Computed values

TlZnOF₃ [Pmn2₁]
functional: r2SCAN+rVV10
calculated bandgap: 1.15 eV

Ge7As5 [C2/m]
functional: HSE06 with spin-orbit coupling
HSE06 Rashba fraction of the CBM spin texture: 0.00 %
valley splitting at the valence band maximum (HSE06): 0.000 meV
HSE06 lowest direct band gap minus fundamental band gap, both including spin–orbit coupling: 0.12 eV

Co₂PtN [Cmcm]
functional: r²SCAN
theoretical density: 12.53 g/cm3
formation energy with respect to competing phases: 201 meV/atom
cohesive energy per atom: 4.88 eV per atom
total density of states (TDOS) at EF: 0.49 per eV per atom

La2Zr2O5SeS [Cmcm]
functional: r²SCAN
V/N: 18.4 A^3/atom